Computed values

Formula & System & Theory & Remark & Result \\
\hline
amorphous HfO2 film surface with an areal OH density of 6.7/nm² & reaction [C3H3N2]H* + HfCl4 → [C3H3N2]HfCl3* + HCl at a full inhibitor layer of imidazole (bound by imidazole + OH* → C3H3N2* + H2O; 3.3 per nm²), slab cell with a surface area of 1.19 nm² & ωB97M-V//r2SCAN+rVV10 & not checked against measurements; one patch of a glass that a learned potential made & ΔE_rxn (separated reactants → separated products) -0.95 eV \\
low-cristobalite SiO2(101) carrying 4.9 single (non-geminal) silanols per nm² & reaction O-H* + Ru(tmm)(CO)3 → O-Ru(CO)3(tmm·H)* (Ru(tmm)(CO)3 = tricarbonyl(trimethylenemethane)ruthenium) at a full inhibitor layer of (dimethylamino)trimethylsilane (bound by SiMe3(NMe2) + H* → SiC3H9* + C2H7N; 2.5 per nm²), slab cell with a surface area of 1.63 nm² & r2SCAN+rVV10 & not checked against measurements & energy change of reaction from isolated reactants to adsorbed products 0.80 eV \\